[HSE06 hybrid DFT] Rb2VI4Br2 in C2/m: computed energy gap = 1.0 eV
[r2SCAN+rVV10] Sr2MgAu3Sb4 in P-4m2: occupation n_5d per Au atom = 9.7, barycentre of the filled part of the Au 5d band referenced to the Fermi energy = -5.32 eV, occupation n_5s per Sb atom = 1.8, barycentre of the filled part of the Sb 5s band referenced to the Fermi energy = -9.91 eV, occupation n_5p per Sb atom = 4.1, barycentre of the filled part of the Sb 5p band referenced to the Fermi energy = -3.60 eV
[r2SCAN+rVV10] LaHCl2 in R3m: volume per atom = 23 A^3/atom
[r2SCAN meta-GGA] Nd3Pt2 in R-3: Nd 5d contribution to N(E_F) in states per eV per Nd atom = 1.13, Pt 5d contribution to N(E_F) in states per eV per Pt atom = 0.14
[r2SCAN meta-GGA] Ca3Cu7Si4 in C2/m: volume per atom = 16 A^3/atom
[r2SCAN+rVV10] C17H20F2N4O3S in P1: ∂E_g/∂p = -71.4 meV/GPa, computed hydrostatic deformation potential of the gap (dE_g/dlnV) = 0.93 eV, computed slope of the minimum direct gap vs. ln(V/V_0) = 0.58 eV, bulk modulus = 13.1 GPa
[r2SCAN+rVV10 shifted to the HSE06 gap] GeSeS in Pmm2: computed absorption edge offset above E_g = 0.92 eV, E_onset (direct absorption, α = 10/μm) = 3.35 eV, direct optical absorption coefficient α at λ = 589 nm = 1.5 per μm, limiting efficiency of a 0.5-micrometre-thick solar cell based on the direct absorption spectrum = 12.3 %
[r2SCAN meta-GGA] SrY2CrN4 in Cmcm: electric field gradient V_zz at Cr = -2.21 ×10²¹ V/m², η_Q(Cr) = 0.87, magnitude of the Cr quadrupole coupling constant = 8.00 MHz, max. NQR freq. (Cr) = 4.47 MHz
[r2SCAN meta-GGA] Zr6AuSb2 in P-62m: minimum zirconium–gold bond distance d_min = 2.74 Å, minimum zirconium–antimony bond distance d_min = 2.97 Å
[r2SCAN meta-GGA] Y2NiGe in P2_1/m: small-sphere absorption in water over the 400–700 nm range = 20 μm²/μm³, small-sphere absorption in water over the 700–1350 nm range = 5.5 μm²/μm³
[r2SCAN meta-GGA] MoCr10C3 in Fm-3m: electric field gradient V_zz at Mo = 0.91 ×10²¹ V/m², η_Q(Mo) = 0.55, magnitude of the Mo quadrupole coupling constant = 0.484 MHz, max. NQR freq. (Mo) = 0.138 MHz, electric field gradient V_zz at C = -0.42 ×10²¹ V/m², η_Q(C) = 0.11
[r2SCAN meta-GGA] CrNi2Zn in P4/mmm: average Bader volume of Cr = 10.5 Å^3, average Bader volume of Ni = 12.4 Å^3, average Bader volume of Zn = 11.2 Å^3